RPBE on r²SCAN geometries predicts that a Sn dopant on a W site (SnW) in ditungsten carbide (W<sub>2</sub>C) (space group P-31m) (rich limits set by the pure elements or spontaneous vacancies, ignoring other compounds) (remark: not checked against measurements) has a dissolution energy of Sn from bulk Sn (W-rich) of 3.36 eV and a dissolution energy of Sn from bulk Sn (C-rich) of 3.31 eV.